Simulation summary

bilayer of GaSe-type GaInS2 (S-In-Ga-S from the bottom) on ZrS2 with its upper layer shifted 5/12 of the cell's long diagonal from AbC CbbC stacking, letters read from the bottom, capitals for anions, all layers strained to one lattice, AbC AccA stacking at 1/3; r2SCAN+rVV10 (remark: not checked against measurements); energy relative to AbC AccA stacking 9.23 meV per unit cell; interlayer separation measured between the facing planes of atoms 3.103 Å; out-of-plane potential difference (top minus bottom, in vacuum) 427.7 mV
bilayer of GaSe-type GaInS2 (S-In-Ga-S from the bottom) on HfSe2 in AbC BaaB stacking, atomic planes listed from the bottom, A/B/C for anions, layers strained to share one in-plane unit cell; optB86b-vdW (remark: not checked against measurements; sensitive to the choice of valence shells); energy relative to AbC AccA stacking 12.75 meV per unit cell; interlayer separation measured between the facing planes of atoms 3.087 Å